[GGA-PBEsol] TiSe [P63/mmc, hexagonal], (0001) in-plane biaxial strain of +2.4%: strain normal to the (0001) plane = -1.769 %
[GGA-PBE] ordered Ge0.25Si0.75 [R3m, rhombohedral], (0001) in-plane biaxial strain of -3%: strain normal to the (0001) plane = 1.284 %
[PBE+D3(BJ)] ZrTiS2Se2 [P3m1, trigonal], (0001) in-plane biaxial strain of -1%: strain normal to the (0001) plane = 0.769 %
[GGA-PBE] In4AlGaSb6 [P3m1, trigonal], (0001) in-plane biaxial strain of -0.8%: strain normal to the (0001) plane = 0.444 %
[GGA-PBEsol] TiSi6C7 [R3m, rhombohedral], (0001) in-plane biaxial strain of -1.5%: strain normal to the (0001) plane = 0.452 %
[r²SCAN] HfZrTiN3 [P3m1], -0.8% biaxial strain in the (0001) plane: strain normal to the (0001) plane = 0.582 %
[PBE+D3(BJ)] Mo3ReS4Se4 [P3m1], -1% biaxial strain in the (0001) plane: strain normal to the (0001) plane = 0.584 %
[DFT-LDA] MgS [P63mc], +2.4% biaxial strain in the (0001) plane: strain normal to the (0001) plane = -2.414 %